Calculated properties

C7H4AsF7N4S3 (space group No. 2) was studied in r2SCAN+rVV10 shifted to the HSE06 gap, where its theoretical blueshift of the absorption onset from the bandgap equals 0.21 eV, its direct absorption onset at α = 10 μm⁻¹ equals 2.85 eV, its absorption coefficient at 589 nm from direct transitions equals 0.00 per μm and its ideal solar conversion efficiency of a 0.5 micron thick PV cell without phonon-assisted absorption equals 10.3 %.